Computed values

Formula & System & Theory & Remark & Change in electronic energy from quartet to doublet [eV] \\
\hline
gaseous NiH(iPr-amd)⁺ & quartet, cation of: (N,N'-diisopropylacetamidinato)hydridonickel & r2SCAN-D4//ωB97X-D3(BJ) & the doublet is spin-contaminated, so the true gap may differ much; a ground state's spin is unsure & -0.05 \\
gaseous Co(acac)(C2H4)⁺ & quartet, cation of: (acetylacetonato)(ethylene)cobalt & r2SCAN-D4//ωB97X-D3(BJ) & - & 0.30 \\
gaseous CoCp(py)⁺ & quartet, cation of: (cyclopentadienyl)(pyridine)cobalt & ωB97M-V//ωB97X-D3(BJ) & the doublet is spin-contaminated, so the true gap may differ much & 0.51 \\